## a-InGaZnO$_4$ obtained at a quenching rate of 3 K ps⁻¹, O atom (bonded to 1 In, 1 Ga and 2 Zn; 3.72 Å from the defect) at an O vacancy (charge 0; the missing O was bonded to 1 In, 1 Ga and 1 Zn; nearest metals In at 1.7 Å, Zn at 2.0 Å, Ga at 2.1 Å, Zn at 2.8 Å and Ga at 3.1 Å)
LAK on r2SCAN geometries results
remark: such values missed their lab check; a learned potential made the glass; it may ionize in a larger cell
¹⁷O quadrupole coupling constant (C_Q): 1.04 MHz